First-principles data

HSE06 hybrid DFT gives Va(Al)–Va(O) in θ-Al2O3 (C2/m, no. 12) (charge 0, spin 1/2, on the Al site with 4 O at a mean 1.77 Å and the O site with 3 Al at a mean 1.83 Å, about Cs symmetry, nucleus: Al with 4 O at 1.75 to 1.80 Å, 4.32 Å from the atom with the most spin, mean of 2 alike) (remark: the isotropic part lacks core polarization) an isotropic hyperfine parameter a for ²⁷Al of 0.60 MHz and a ²⁷Al anisotropic hyperfine constant b (A∥ = a + 2b) of 0.33 MHz.

DD-PBE0 on HSE06 geometries predicts that C on N's site next to a vacancy of N in wurtzite AlN (P63mc) (charge -1, spin 1/2, about Cs symmetry, nucleus: Al with 2 N at 1.90 Å and 1 C at 1.92 Å, 3.15 Å from the atom with the most spin) (remark: the isotropic part lacks core polarization) has an isotropic hyperfine parameter a for ²⁷Al of 178 MHz and a ²⁷Al anisotropic hyperfine constant b (A∥ = a + 2b) of 12.2 MHz.